Calculated properties

compound & system & method & remark & result \\
\hline
amorphous In-Ga-Zn oxide (In:Ga:Zn = 3:2:1) & O atom (bonded to 2 In and 1 Ga; 3.57 Å from the defect) at interstitial H (charge -1; as H on metal; nearest metals Ga at 1.7 Å, In at 2.1 Å, In at 2.1 Å, In at 2.9 Å and Ga at 3.2 Å) & r2SCAN & such values missed their lab check; a learned potential made the glass; usually not the lowest form at this charge & electric quadrupole coupling constant C_Q of the O-17 nucleus 5.23 MHz; EFG tensor asymmetry 0.42 \\
a-In–Ga–Zn–O with cation ratio In:Ga:Zn = 1:2:1 & O atom (bonded to 2 In, 1 Ga and 1 Zn at 1.92 to 2.54 Å), quenched structure 7, no defects & r2SCAN & such values missed their lab check; a learned potential made the glass & electric quadrupole coupling constant C_Q of the O-17 nucleus -2.63 MHz; EFG tensor asymmetry 0.60 \\
a-In–Ga–Zn–O with cation ratio In:Ga:Zn = 3:1:1 & O atom (bonded to 2 In and 1 Ga; 3.55 Å from the defect) at an O vacancy with one H 4.0 Å away (charge -1; as H on metal; the missing O was bonded to 2 In and 2 Zn; the metals nearest to the vacant site are Ga at 1.6 Å, In at 1.6 Å, Zn at 2.1 Å, Ga at 3.2 Å and Zn at 3.4 Å) & LAK on r²SCAN geometries & such values missed their lab check; a learned potential made the glass; it may ionize in a larger cell; metals trap two of the electrons, and in HSE06 such forms are almost never as stable as charge +1 & electric quadrupole coupling constant C_Q of the O-17 nucleus 4.98 MHz \\
amorphous Ga-Zn oxide (Ga:Zn = 1:2) & O atom (bonded to 1 Ga and 3 Zn; 2.83 Å from the defect) at an O vacancy holding one H (charge -1; as H on metal; the missing O was bonded to 1 Ga and 2 Zn; nearest metals Zn at 1.4 Å, Ga at 1.6 Å, Zn at 2.3 Å, Zn at 3.2 Å and Zn at 3.3 Å) & LAK on r²SCAN geometries & such values missed their lab check; a learned potential made the glass; metals trap two of the electrons, and in HSE06 such forms are almost never as stable as charge +1 & electric quadrupole coupling constant C_Q of the O-17 nucleus -2.42 MHz \\
amorphous In-Ga-Zn oxide (In:Ga:Zn = 5:1:3) & O atom (bonded to 3 In; 3.56 Å from the defect) at interstitial H (charge -1; as a hydroxyl; nearest metals Zn at 2.3 Å, Zn at 2.4 Å, In at 2.5 Å, Zn at 2.7 Å and Ga at 2.8 Å) & HSE06 on r²SCAN geometries & such values missed their lab check; a learned potential made the glass; the structure isn't a minimum in HSE06; it may ionize in a larger cell; metals trap two of the electrons, and in HSE06 such forms are almost never as stable as charge +1; includes a lasting rearrangement of the glass & electric quadrupole coupling constant C_Q of the O-17 nucleus 4.80 MHz \\
amorphous Ga-Zn mixed oxide with a molar Ga-to-Zn ratio of 2:1 & O atom (neighbours Ga at 1.93 Å (which has 5 O), Zn at 1.97 Å (4 O), Ga at 1.98 Å (4 O), Zn at 2.08 Å (4 O); 2.44 Å from the defect) at interstitial H (charge -1; as H on metal; nearest metals Zn at 1.7 Å, Ga at 1.7 Å, Ga at 2.8 Å, Ga at 3.0 Å and Ga at 3.4 Å) & r2SCAN & such values missed their lab check; a learned potential made the glass; usually not the lowest form at this charge & electric quadrupole coupling constant C_Q of the O-17 nucleus 2.56 MHz; EFG tensor asymmetry 0.57 \\
amorphous Ga-Zn oxide (Ga:Zn = 5:1) & O atom (bonded to 3 Ga; 3.07 Å from the defect) at an O vacancy (charge 0; the missing O was bonded to 3 Ga; nearest metals Ga at 1.5 Å, Ga at 1.6 Å, Ga at 2.2 Å, Ga at 3.1 Å and Zn at 3.5 Å) & r2SCAN & such values missed their lab check; a learned potential made the glass & electric quadrupole coupling constant C_Q of the O-17 nucleus 4.91 MHz; EFG tensor asymmetry 0.05 \\
a-In–Ga–Zn–O with cation ratio In:Ga:Zn = 2:3:1 & O atom (bonded to 1 In, 1 Ga and 1 Zn; 3.34 Å from the defect) at an O vacancy holding one H (charge -1; as H on metal; the missing O was bonded to 1 In and 2 Ga; nearest metals Ga at 1.7 Å, In at 1.8 Å, Ga at 2.1 Å, Ga at 3.0 Å and Ga at 3.5 Å) & LAK on r²SCAN geometries & such values missed their lab check; a learned potential made the glass; the structure isn't a minimum in HSE06; metals trap two of the electrons, and in HSE06 such forms are almost never as stable as charge +1; includes a lasting rearrangement of the glass & electric quadrupole coupling constant C_Q of the O-17 nucleus 4.48 MHz \\
amorphous In-Ga mixed oxide with a molar In-to-Ga ratio of 1:2 & O atom (bonded to 1 In and 2 Ga; 3.03 Å from the defect) at an O vacancy with one H 3.4 Å away (charge +1; as H on metal; the missing O was bonded to 1 In and 3 Ga; the metals nearest to the vacant site are Ga at 1.8 Å, Ga at 2.0 Å, Ga at 2.2 Å, In at 2.7 Å and Ga at 3.3 Å) & HSE06 on r²SCAN geometries & such values missed their lab check; a learned potential made the glass & electric quadrupole coupling constant C_Q of the O-17 nucleus 5.45 MHz \\
amorphous In-Ga mixed oxide with a molar In-to-Ga ratio of 1:5 & O atom (bonded to 1 In and 2 Ga at 1.84 to 2.07 Å), quenched structure 4, no defects & HSE06 on r²SCAN geometries & such values missed their lab check; a learned potential made the glass & electric quadrupole coupling constant C_Q of the O-17 nucleus 4.78 MHz \\
amorphous In-Ga oxide (In:Ga = 1:1) & O atom (bonded to 2 In and 1 Ga at 1.91 to 2.19 Å), defect-free, quenched sample 6 & r2SCAN & such values missed their lab check; a learned potential made the glass & electric quadrupole coupling constant C_Q of the O-17 nucleus 3.29 MHz; EFG tensor asymmetry 0.27 \\
amorphous In-Zn oxide (In:Zn = 1:5) & O atom (bonded to 1 In and 3 Zn at 1.99 to 2.15 Å), defect-free, quenched sample 4 & r2SCAN & such values missed their lab check; a learned potential made the glass & electric quadrupole coupling constant C_Q of the O-17 nucleus -1.82 MHz; EFG tensor asymmetry 0.10 \\
a-In–Ga–Zn–O with cation ratio In:Ga:Zn = 1:4:1 & O atom (bonded to 2 In and 1 Ga; to 1 In and 2 Ga without the defect; 1.65 Å from the defect) at an O vacancy holding one H (charge +1; as H on metal; the missing O was bonded to 1 In and 2 Ga; nearest metals Ga at 2.0 Å, In at 2.1 Å, Ga at 2.2 Å, Ga at 3.1 Å and In at 3.6 Å) & LAK on r²SCAN geometries & such values missed their lab check; a learned potential made the glass & electric quadrupole coupling constant C_Q of the O-17 nucleus 4.99 MHz \\
a-In–Ga–Zn–O with cation ratio In:Ga:Zn = 1:1:2 & O atom (bonded to 2 In and 2 Zn; 3.35 Å from the defect) at interstitial H (charge +1; as a hydroxyl; nearest metals Zn at 2.4 Å, Zn at 2.6 Å, Ga at 2.6 Å, In at 2.8 Å and Ga at 2.8 Å) & LAK on r²SCAN geometries & such values missed their lab check; a learned potential made the glass & electric quadrupole coupling constant C_Q of the O-17 nucleus 1.81 MHz \\
amorphous In-Ga-Zn oxide (In:Ga:Zn = 1:3:6) & O atom (bonded to 2 In and 2 Zn; 3.80 Å from the defect) at an O vacancy holding one H (charge -1; as H on metal; the missing O was bonded to 3 In and 1 Zn; nearest metals In at 2.1 Å, Zn at 2.3 Å, In at 2.4 Å, In at 2.4 Å and In at 3.1 Å) & r2SCAN & such values missed their lab check; a learned potential made the glass; it may ionize in a larger cell; metals trap two of the electrons, and in HSE06 such forms are almost never as stable as charge +1 & electric quadrupole coupling constant C_Q of the O-17 nucleus -1.48 MHz; EFG tensor asymmetry 0.73 \\
amorphous Ga-Zn oxide (Ga:Zn = 1:5) & O atom (bonded to 2 Ga and 1 Zn; 2.86 Å from the defect) at an O vacancy (charge +2; the missing O was bonded to 1 Ga and 3 Zn; nearest metals Zn at 2.2 Å, Zn at 2.4 Å, Zn at 2.8 Å, Ga at 2.9 Å and Ga at 3.1 Å) & r2SCAN & such values missed their lab check; a learned potential made the glass; includes a lasting rearrangement of the glass; the sign means little, as η is near 1 & electric quadrupole coupling constant C_Q of the O-17 nucleus 4.97 MHz; EFG tensor asymmetry 0.94 \\
amorphous In2O3 & O atom (bonded to 3 In at 2.10 to 2.23 Å), defect-free, quenched sample 7 & HSE06 on r²SCAN geometries & such values missed their lab check; a learned potential made the glass & electric quadrupole coupling constant C_Q of the O-17 nucleus 5.49 MHz \\
amorphous In-Zn mixed oxide with a molar In-to-Zn ratio of 1:2 & O atom (bonded to 1 In and 2 Zn at 1.92 to 2.08 Å), quenched structure 4, no defects & r2SCAN & such values missed their lab check; a learned potential made the glass & electric quadrupole coupling constant C_Q of the O-17 nucleus 4.57 MHz; EFG tensor asymmetry 0.34 \\
amorphous In-Zn oxide (In:Zn = 5:1) & O atom (bonded to 4 In; 3.32 Å from the defect) at interstitial H (charge +1; as a hydroxyl; nearest metals Zn at 2.5 Å, In at 2.6 Å, In at 2.7 Å, In at 2.9 Å and In at 3.1 Å) & LAK on r²SCAN geometries & such values missed their lab check; a learned potential made the glass & electric quadrupole coupling constant C_Q of the O-17 nucleus -1.90 MHz \\
amorphous-phase Ga$_{2}$O$_{3}$ & O atom (bonded to 3 Ga at 1.82 to 1.94 Å) (the higher in coupling of 2 such), quenched structure 8, no defects & HSE06 on r²SCAN geometries & such values missed their lab check; a learned potential made the glass & electric quadrupole coupling constant C_Q of the O-17 nucleus 6.85 MHz \\
amorphous In-Ga mixed oxide with a molar In-to-Ga ratio of 3:1 & O atom (bonded to 3 In and 1 Ga; 2.91 Å from the defect) at an O vacancy holding two H (charge +2; as one H on metal and a hydroxyl; the missing O was bonded to 4 In; nearest metals In at 2.2 Å, In at 2.2 Å, In at 2.2 Å, In at 2.7 Å and In at 3.8 Å) & HSE06 on r²SCAN geometries & such values missed their lab check; a learned potential made the glass; the sign means little, as η is near 1 & electric quadrupole coupling constant C_Q of the O-17 nucleus 3.31 MHz \\
amorphous Ga-Zn mixed oxide with a molar Ga-to-Zn ratio of 1:1 & O atom (bonded to 4 Zn; 3.14 Å from the defect) at an O vacancy holding one H (charge +1; as H on metal; the missing O was bonded to 2 Ga and 1 Zn; nearest metals Ga at 1.8 Å, Zn at 2.1 Å, Ga at 2.8 Å, Zn at 2.9 Å and Ga at 3.2 Å) & HSE06 on r²SCAN geometries & such values missed their lab check; a learned potential made the glass & electric quadrupole coupling constant C_Q of the O-17 nucleus -3.72 MHz \\
a-In–Ga–Zn–O with cation ratio In:Ga:Zn = 1:1:4 & O atom (bonded to 1 Ga and 2 Zn; to 1 Ga and 3 Zn without the defect; 3.36 Å from the defect) at an O vacancy holding one H (charge -1; as H on metal; the missing O was bonded to 1 In and 3 Zn; nearest metals Zn at 1.7 Å, Zn at 1.9 Å, Zn at 2.0 Å, In at 2.4 Å and Zn at 3.6 Å) & LAK on r²SCAN geometries & such values missed their lab check; a learned potential made the glass; it may ionize in a larger cell; metals trap two of the electrons, and in HSE06 such forms are almost never as stable as charge +1; includes a lasting rearrangement of the glass & electric quadrupole coupling constant C_Q of the O-17 nucleus 4.21 MHz \\
amorphous InGaZnO$_{4}$ generated with a cooling rate of 3 K/ps & O atom (bonded to 1 In, 1 Ga and 1 Zn; 3.29 Å from the defect) at an O vacancy (charge 0; the missing O was bonded to 1 In, 1 Ga and 1 Zn; nearest metals Ga at 1.6 Å, Zn at 1.6 Å, In at 1.9 Å, Ga at 3.5 Å and Ga at 3.6 Å) & HSE06 on r²SCAN geometries & such values missed their lab check; a learned potential made the glass & electric quadrupole coupling constant C_Q of the O-17 nucleus 5.20 MHz \\
amorphous In-Zn oxide (In:Zn = 2:1) & O atom (bonded to 3 In and 1 Zn; 3.40 Å from the defect) at interstitial H (charge -1; as a hydroxyl; nearest metals Zn at 2.3 Å, Zn at 2.4 Å, Zn at 2.7 Å, In at 2.7 Å and In at 3.0 Å) & r2SCAN & such values missed their lab check; a learned potential made the glass; it may ionize in a larger cell; metals trap two of the electrons, and in HSE06 such forms are almost never as stable as charge +1 & electric quadrupole coupling constant C_Q of the O-17 nucleus -1.52 MHz; EFG tensor asymmetry 0.76 \\
a-In–Ga–Zn–O with cation ratio In:Ga:Zn = 4:1:1 & O atom (bonded to 3 In and 1 Zn; 3.57 Å from the defect) at an O vacancy holding one H (charge +1; as H on metal; the missing O was bonded to 2 In and 1 Ga; nearest metals Ga at 1.7 Å, In at 2.4 Å, In at 2.6 Å, In at 3.3 Å and In at 3.6 Å) & LAK on r²SCAN geometries & such values missed their lab check; a learned potential made the glass & electric quadrupole coupling constant C_Q of the O-17 nucleus -0.75 MHz \\
a-In–Ga–Zn–O with cation ratio In:Ga:Zn = 2:1:3 & O atom (bonded to 1 Ga and 4 Zn; 3.01 Å from the defect) at an O vacancy (charge 0; the missing O was bonded to 1 In, 1 Ga and 2 Zn; nearest metals Zn at 1.6 Å, Zn at 1.6 Å, In at 2.0 Å, Ga at 2.3 Å and Zn at 3.3 Å) & r2SCAN & such values missed their lab check; a learned potential made the glass & electric quadrupole coupling constant C_Q of the O-17 nucleus 1.21 MHz; EFG tensor asymmetry 0.89 \\
amorphous In-Ga mixed oxide with a molar In-to-Ga ratio of 2:1 & O atom (bonded to 3 In; 2.76 Å from the defect) at two interstitial H from a split H2 (charge 0; as one H on metal and a hydroxyl; the metals nearest to either H are In at 1.8 Å, Ga at 2.6 Å, In at 2.7 Å, In at 2.7 Å and In at 2.8 Å) & LAK on r²SCAN geometries & such values missed their lab check; a learned potential made the glass & electric quadrupole coupling constant C_Q of the O-17 nucleus 4.62 MHz \\
a-In–Ga–Zn–O with cation ratio In:Ga:Zn = 10:1:1 & O atom (bonded to 2 In, 1 Ga and 1 Zn; 2.75 Å from the defect) at an O vacancy holding one H (charge -1; as H on metal; the missing O was bonded to 2 In and 1 Ga; nearest metals In at 1.6 Å, In at 2.1 Å, Ga at 2.4 Å, Zn at 3.6 Å and In at 3.9 Å) & r2SCAN & such values missed their lab check; a learned potential made the glass; it may ionize in a larger cell; metals trap two of the electrons, and in HSE06 such forms are almost never as stable as charge +1 & electric quadrupole coupling constant C_Q of the O-17 nucleus 2.19 MHz; EFG tensor asymmetry 0.26 \\
a-In–Ga–Zn–O with cation ratio In:Ga:Zn = 3:1:2 & O atom (bonded to 1 In and 2 Ga; 2.68 Å from the defect) at an O vacancy with one H 2.8 Å away (charge -1; as H on metal; the missing O was bonded to 2 In, 1 Ga and 1 Zn; the metals nearest to the vacant site are In at 1.5 Å, In at 2.1 Å, Zn at 2.2 Å, Ga at 2.2 Å and Ga at 3.4 Å) & LAK on r²SCAN geometries & such values missed their lab check; a learned potential made the glass; metals trap two of the electrons, and in HSE06 such forms are almost never as stable as charge +1 & electric quadrupole coupling constant C_Q of the O-17 nucleus 4.92 MHz \\
amorphous In-Ga-Zn oxide (In:Ga:Zn = 5:1:6) & O atom (bonded to 2 In, 1 Ga and 1 Zn; 2.90 Å from the defect) at interstitial H (charge -1; as a hydroxyl; nearest metals Ga at 2.4 Å, In at 2.5 Å, Ga at 2.5 Å, Zn at 2.6 Å and Zn at 2.6 Å) & r2SCAN & such values missed their lab check; a learned potential made the glass; it may ionize in a larger cell; metals trap two of the electrons, and in HSE06 such forms are almost never as stable as charge +1; includes a lasting rearrangement of the glass & electric quadrupole coupling constant C_Q of the O-17 nucleus -1.75 MHz; EFG tensor asymmetry 0.57 \\
amorphous In-Zn mixed oxide with a molar In-to-Zn ratio of 1:3 & O atom (bonded to 4 Zn; 3.46 Å from the defect) at an O vacancy holding one H (charge +1; as H on metal; the missing O was bonded to 4 Zn; nearest metals Zn at 1.9 Å, Zn at 2.0 Å, Zn at 2.1 Å, Zn at 2.7 Å and Zn at 3.4 Å) & HSE06 on r²SCAN geometries & such values missed their lab check; a learned potential made the glass & electric quadrupole coupling constant C_Q of the O-17 nucleus -1.87 MHz \\